Simulation summary

rev-vdW-DF2 predicts that the TiN(100) surface with one top-plane N atom replaced by Cu (optimized geometry has Cu off its nominal site) (remark: this method missed its lab check on pure metals; reference state: run without spin, though it may be magnetic) has an E_seg (vs. equivalent site 4.3 Å deep, negative when this site is preferred) of -2.79 eV.
r2SCAN+rVV10 predicts that a C atom (in C6H16NSi; bonded to 3 H and C; one of 4 alike) of reacted SiH3(NiPr2) (split into C6H16NSi (on Cu) and H (on Cu)) on clean (100) surface of copper (adsorbate coverage of 0.99 per nm²) (remark: other products may be lower) has a C–H bond length of 1.09 Å, an internuclear distance of the carbon-carbon bond of 1.52 Å and a height along the surface normal, measured from the adsorbate-free slab's topmost heavy atom of 4.4 Å.